Calculated properties

Compound, Space group, Theory, Calculated energy band gap [eV]
MgIr2Sn2, P-3m1, HSE12s, 0.00